Calculated properties

We ran hybrid DFT (HSE06) on a neutral zinc vacancy defect in BaCa₂ZnSe₄ (space group Cmcm) (32-atom supercell, referenced to the pure elements) (remark: doubtful: it includes the strain energy of another functional's geometry) and found that its defect formation energy is 4.20 eV.
We ran DFT (r2SCAN) on a neutral phosphorus vacancy defect in YPd₄P₂ (space group P4₂/mnm) (28-atom supercell, referenced to the pure elements) and found that its defect formation energy is 2.08 eV.
When a neutral titanium vacancy defect in Ti₂SnN (space group P6₃/mmc) (32-atom supercell, referenced to the pure elements) is calculated with AM05 (remark: doubtful: it includes the strain energy of another functional's geometry), the defect formation energy is 2.50 eV.
We ran DFT-LDA on a neutral technetium vacancy defect (6-fold site) in MgZn2-type ScTc₂ (scandium-rich, 36 atoms/cell) (remark: doubtful: it includes the strain energy of another functional's geometry) and found that its defect formation energy is 2.65 eV.
When a neutral O interstitial in BaTi4S8 (space group R-3m) (26-atom cell, from the pure elements) is calculated with MS-B86bl (remark: doubtful: it includes the strain energy of another functional's geometry), the defect formation energy is -0.57 eV.
When a neutral selenium-on-sulfur antisite (site 2 of 9) in ordered Sn₀.₈Ge₀.₂S₀.₉Se₀.₁ (space group P1) (40-atom supercell, referenced to the pure elements) is calculated with DFT (r2SCAN) (remark: doubtful: it includes the strain energy of another functional's geometry), the defect formation energy is 0.16 eV.
When a neutral Sc vacancy in Sc4Os7Ge6 (space group Im-3m) (34-atom cell, from the pure elements) is calculated with BEEF-vdW (remark: doubtful: it includes the strain energy of another functional's geometry), the defect formation energy is 3.97 eV.
We ran hybrid DFT (HSE06) on a neutral calcium-on-strontium antisite (site 2 of 2) in Sr₃Ca₄Zn (space group P4/mmm) (32-atom supercell, referenced to the pure elements) (remark: doubtful: it includes the strain energy of another functional's geometry) and found that its defect formation energy is -0.06 eV.